1. surface reaction Mo(NH3)Br2(ads) → Mo(NH2)Br2(ads) + H(ads) on the Mo/N-terminated (001) plane of β-Mo2N: rev-vdW-DF2 (remark: this method missed its lab check; the barrier may be too low, as DFT didn't follow the whole path) activation barrier from the adsorbed reactant 1.09 eV
2. reaction Rh(acac)3* → Rh(CH3C(O)CHC(CH2)O)(acac)2* + H* on Rh(111) precovered with 15.9 Si per nm², 1.57 nm² cell, acac: acetylacetonate: RPBE//rev-vdW-DF2 (remark: the reactant is unbound in this method, so this means little) activation barrier from the adsorbed reactant 2.42 eV